First-principles data

When a Ga atom (bonded to 5 O; 3.53 Å from the defect) at interstitial H (charge -1; as H on metal; nearest metals Ga at 1.7 Å, Ga at 1.9 Å, Ga at 2.8 Å, Ga at 3.2 Å and Ga at 3.3 Å) in Ga2O3 (amorphous) is calculated with r²SCAN (remark: not checked against measurements; a learned potential made the glass; usually not the lowest form at this charge; without the cell's charged background, about 0.2 eV higher per unit of positive charge; with the core hole its sign may differ), the initial-state Ga 1s binding-energy shift (relative to its element's mean in the defect-free film) is -0.03 eV and the initial-state Ga 1s binding-energy shift (relative to the same atom without the defect) is -0.11 eV. When a Ga atom (bonded to 4 O; to 6 O without the defect; 3.97 Å from the defect) at interstitial H (charge -1; as H on metal; nearest metals In at 1.9 Å, In at 2.1 Å, Ga at 2.8 Å, In at 3.0 Å and Ga at 3.0 Å) in amorphous multicomponent oxide with In, Ga and Zn cations in a mole ratio of 1:4:1 is calculated with r²SCAN (remark: not checked against measurements; a learned potential made the glass; usually not the lowest form at this charge; without the cell's charged background, about 0.2 eV higher per unit of positive charge; with the core hole its sign may differ), the initial-state Ga 1s binding-energy shift (relative to its element's mean in the defect-free film) is 0.38 eV and the initial-state Ga 1s binding-energy shift (relative to the same atom without the defect) is 0.40 eV. We ran r²SCAN on a Ga atom (with a share of the trapped electrons; neighbours O at 1.86, 1.99 and 2.04 Å; nearest metal Zn at 2.56 Å; 3.43 Å from the defect) at interstitial H (charge -1; as a hydroxyl; nearest metals Ga at 2.4 Å, Ga at 2.4 Å, Ga at 2.7 Å, Zn at 2.8 Å and Ga at 3.1 Å) in a-Ga-Zn-O (cation ratio Ga:Zn = 2:1) (remark: not checked against measurements; a learned potential made the glass; metals trap two of the electrons; includes a lasting rearrangement of the glass; without the cell's charged background, about 0.2 eV higher per unit of positive charge; with the core hole its sign may differ) and found that its initial-state Ga 1s binding-energy shift (relative to its element's mean in the defect-free film) is -0.22 eV and its initial-state Ga 1s binding-energy shift (relative to the same atom without the defect) is -0.06 eV. When a Ga atom (bonded to 4 O; 3.33 Å from the defect) at an O vacancy holding one H (charge +1; as H on metal; the missing O was bonded to 2 Ga and 1 Zn; nearest metals Zn at 1.9 Å, Ga at 2.0 Å, Ga at 3.1 Å, Zn at 3.3 Å and Zn at 3.5 Å) in amorphous Ga-Zn oxide (Ga:Zn = 1:1) is calculated with r²SCAN (remark: not checked against measurements; a learned potential made the glass; without the cell's charged background, about 0.2 eV higher per unit of positive charge; with the core hole its sign may differ), the initial-state Ga 1s binding-energy shift (relative to its element's mean in the defect-free film) is 0.15 eV and the initial-state Ga 1s binding-energy shift (relative to the same atom without the defect) is 0.09 eV. When a Ga atom (bonded to 4 O; 3.66 Å from the defect) at interstitial H (charge +1; as a hydroxyl; nearest metals Ga at 2.3 Å, Ga at 2.4 Å, Ga at 2.7 Å, Ga at 2.8 Å and In at 2.9 Å) in a-In-Ga-O (cation ratio In:Ga = 1:1) is calculated with r²SCAN (remark: not checked against measurements; a learned potential made the glass; without the cell's charged background, about 0.2 eV higher per unit of positive charge; with the core hole its sign may differ), the initial-state Ga 1s binding-energy shift (relative to its element's mean in the defect-free film) is 0.12 eV and the initial-state Ga 1s binding-energy shift (relative to the same atom without the defect) is 0.03 eV. We ran r²SCAN on a Ga atom (bonded to 4 O; 3.28 Å from the defect) at interstitial H (charge +1; as a hydroxyl; nearest metals Ga at 2.5 Å, In at 2.6 Å, Zn at 2.7 Å, In at 2.8 Å and Ga at 2.8 Å) in amorphous multicomponent oxide with In, Ga and Zn cations in a mole ratio of 2:3:1 (remark: not checked against measurements; a learned potential made the glass; without the cell's charged background, about 0.2 eV higher per unit of positive charge; with the core hole its sign may differ) and found that its initial-state Ga 1s binding-energy shift (relative to its element's mean in the defect-free film) is -0.15 eV and its initial-state Ga 1s binding-energy shift (relative to the same atom without the defect) is -0.22 eV. When a Ga atom (with a share of the trapped electrons; neighbours O at 1.89, 1.90 and 1.93 Å; nearest metal Zn at 2.53 Å; 1.65 Å from the defect) at an O vacancy (charge 0; the missing O was bonded to 1 In, 1 Ga and 1 Zn; nearest metals Zn at 1.5 Å, Ga at 1.7 Å, In at 2.5 Å, In at 3.1 Å and Ga at 3.4 Å) in amorphous multicomponent oxide with In, Ga and Zn cations in a mole ratio of 3:2:1 is calculated with r²SCAN (remark: not checked against measurements; a learned potential made the glass; with the core hole its sign may differ), the initial-state Ga 1s binding-energy shift (relative to its element's mean in the defect-free film) is 0.04 eV and the initial-state Ga 1s binding-energy shift (relative to the same atom without the defect) is 0.12 eV. When a Ga atom (bonded to 4 O; 3.16 Å from the defect) at an O vacancy (charge +2; the missing O was bonded to 1 In and 3 Ga; nearest metals Ga at 1.8 Å, Ga at 2.3 Å, In at 2.8 Å, Ga at 3.2 Å and Ga at 3.5 Å) in a-In-Ga-O (cation ratio In:Ga = 1:2) is calculated with r²SCAN (remark: not checked against measurements; a learned potential made the glass; without the cell's charged background, about 0.2 eV higher per unit of positive charge; with the core hole its sign may differ), the initial-state Ga 1s binding-energy shift (relative to its element's mean in the defect-free film) is 0.17 eV and the initial-state Ga 1s binding-energy shift (relative to the same atom without the defect) is -0.08 eV. We ran r²SCAN on a Ga atom (neighbours O at 1.81, 1.84 and 1.85 Å; H at 1.61 Å; nearest metal Zn at 2.95 Å; 1.61 Å from the defect) at an O vacancy holding one H (charge +1; as H on metal; the missing O was bonded to 1 Ga and 3 Zn; nearest metals Zn at 1.9 Å, Ga at 2.0 Å, Zn at 2.0 Å, Zn at 2.4 Å and Zn at 3.1 Å) in a-Ga-Zn-O (cation ratio Ga:Zn = 1:5) (remark: not checked against measurements; a learned potential made the glass; without the cell's charged background, about 0.2 eV higher per unit of positive charge; with the core hole its sign may differ) and found that its initial-state Ga 1s binding-energy shift (relative to its element's mean in the defect-free film) is -0.36 eV and its initial-state Ga 1s binding-energy shift (relative to the same atom without the defect) is -0.45 eV. When a Ga atom (bonded to 5 O; 3.84 Å from the defect) at interstitial H (charge -1; as H on metal; nearest metals Ga at 1.5 Å, Ga at 2.3 Å, Ga at 2.9 Å, Ga at 3.3 Å and In at 3.4 Å) in a-In-Ga-O (cation ratio In:Ga = 1:5) is calculated with r²SCAN (remark: not checked against measurements; a learned potential made the glass; usually not the lowest form at this charge; without the cell's charged background, about 0.2 eV higher per unit of positive charge; with the core hole its sign may differ), the initial-state Ga 1s binding-energy shift (relative to its element's mean in the defect-free film) is 0.08 eV and the initial-state Ga 1s binding-energy shift (relative to the same atom without the defect) is 0.06 eV. We ran r²SCAN on a Ga atom (bonded to 4 O; 3.97 Å from the defect) at interstitial H (charge -1; as H on metal; nearest metals Zn at 1.6 Å, Zn at 1.7 Å, In at 2.9 Å, In at 2.9 Å and Zn at 3.0 Å) in amorphous multicomponent oxide with In, Ga and Zn cations in a mole ratio of 1:1:4 (remark: not checked against measurements; a learned potential made the glass; usually not the lowest form at this charge; without the cell's charged background, about 0.2 eV higher per unit of positive charge; with the core hole its sign may differ) and found that its initial-state Ga 1s binding-energy shift (relative to its element's mean in the defect-free film) is 0.21 eV and its initial-state Ga 1s binding-energy shift (relative to the same atom without the defect) is 0.07 eV. We ran r²SCAN on a Ga atom (bonded to 4 O; to 5 O without the defect; 2.28 Å from the defect) at an O vacancy (charge +2; the missing O was bonded to 1 In, 2 Ga and 1 Zn; nearest metals In at 2.2 Å, Ga at 2.3 Å, Ga at 2.3 Å, Zn at 2.4 Å and Ga at 3.2 Å) in amorphous multicomponent oxide with In, Ga and Zn cations in a mole ratio of 1:2:1 (remark: not checked against measurements; a learned potential made the glass; includes a lasting rearrangement of the glass; without the cell's charged background, about 0.2 eV higher per unit of positive charge; with the core hole its sign may differ) and found that its initial-state Ga 1s binding-energy shift (relative to its element's mean in the defect-free film) is 0.66 eV and its initial-state Ga 1s binding-energy shift (relative to the same atom without the defect) is 0.25 eV. When a Ga atom (bonded to 4 O; 3.25 Å from the defect) at an O vacancy holding one H (charge +1; as H on metal; the missing O was bonded to 1 Ga and 3 Zn; nearest metals Zn at 1.7 Å, Zn at 2.3 Å, Zn at 2.5 Å, Zn at 2.6 Å and Ga at 3.3 Å) in a-Ga-Zn-O (cation ratio Ga:Zn = 1:2) is calculated with r²SCAN (remark: not checked against measurements; a learned potential made the glass; includes a lasting rearrangement of the glass; without the cell's charged background, about 0.2 eV higher per unit of positive charge; with the core hole its sign may differ), the initial-state Ga 1s binding-energy shift (relative to its element's mean in the defect-free film) is -0.05 eV and the initial-state Ga 1s binding-energy shift (relative to the same atom without the defect) is 0.12 eV. We ran r²SCAN on a Ga atom (bonded to 4 O; 2.68 Å from the defect) at interstitial H (charge +1; as a hydroxyl; nearest metals Ga at 2.5 Å, Ga at 2.6 Å, Ga at 2.6 Å, Ga at 2.7 Å and Ga at 3.3 Å) in a-Ga-Zn-O (cation ratio Ga:Zn = 5:1) (remark: not checked against measurements; a learned potential made the glass; includes a lasting rearrangement of the glass; without the cell's charged background, about 0.2 eV higher per unit of positive charge; with the core hole its sign may differ) and found that its initial-state Ga 1s binding-energy shift (relative to its element's mean in the defect-free film) is 0.32 eV and its initial-state Ga 1s binding-energy shift (relative to the same atom without the defect) is 0.08 eV. We ran r²SCAN on a Ga atom (bonded to 4 O; 3.02 Å from the defect) at interstitial H (charge -1; as a hydroxyl; nearest metals Ga at 2.6 Å, Ga at 2.7 Å, In at 2.9 Å, Ga at 3.0 Å and Ga at 3.4 Å) in InGaZnO4 (amorphous) (remark: not checked against measurements; a learned potential made the glass; metals trap two of the electrons, and in HSE06 such forms are almost never as stable as charge +1; includes a lasting rearrangement of the glass; without the cell's charged background, about 0.2 eV higher per unit of positive charge; with the core hole its sign may differ) and found that its initial-state Ga 1s binding-energy shift (relative to its element's mean in the defect-free film) is 0.32 eV and its initial-state Ga 1s binding-energy shift (relative to the same atom without the defect) is 0.08 eV. We ran r²SCAN on a Ga atom (with a share of the trapped electrons; neighbours O at 1.88, 2.01, 2.02 and 2.04 Å; nearest metal Ga at 2.64 Å; 1.94 Å from the defect) at an O vacancy with one H 2.1 Å away (charge -1; as H on metal; the missing O was bonded to 2 Ga and 1 Zn; the metals nearest to the vacant site are Ga at 1.6 Å, Zn at 1.9 Å, Ga at 1.9 Å, Ga at 2.7 Å and Zn at 3.4 Å) in amorphous In-Ga-Zn oxide (In:Ga:Zn = 2:1:1) (remark: not checked against measurements; a learned potential made the glass; it may ionize in a larger cell; metals trap two of the electrons, and in HSE06 such forms are almost never as stable as charge +1; without the cell's charged background, about 0.2 eV higher per unit of positive charge; with the core hole its sign may differ) and found that its initial-state Ga 1s binding-energy shift (relative to its element's mean in the defect-free film) is 0.33 eV and its initial-state Ga 1s binding-energy shift (relative to the same atom without the defect) is 0.10 eV. When a Ga atom (neighbours O at 1.90, 1.97, 2.00, 2.00, 2.03 and 2.03 Å; nearest metal In at 2.87 Å) in a-In-Ga-O (cation ratio In:Ga = 2:1) (defect-free, quenched sample 3) is calculated with r²SCAN (remark: not checked against measurements; a learned potential made the glass), the initial-state Ga 1s binding-energy shift (relative to its element's mean in the defect-free film) is -0.70 eV.